First-principles data

Ni2Al3 (P-3m1), S migration by the interstitial mechanism, at rest S takes a site of Ni and pushes that atom out | r2SCAN+rVV10 on rescaled r2SCAN geometries (remark: not checked against measurements; the lowest interstitial has a host atom off its site, which may take a high barrier to reach; in the undisturbed crystal it would dissolve less, bind to vacancies more strongly and perhaps move faster; reaching this path from the most stable site may cost more) | migration barrier for diffusion in three dimensions (without zero-point energy) 2.92 eV | migration barrier for diffusion in three dimensions (with zero-point energy from r2SCAN) 2.92 eV
W (wolfram) (Pm-3n), diffusion of interstitial phosphorus | PBEsol on rescaled r2SCAN geometries (remark: not checked against measurements) | migration barrier for diffusion in three dimensions (without zero-point energy) 0.49 eV | migration barrier for diffusion in three dimensions (with zero-point energy from r2SCAN) 0.47 eV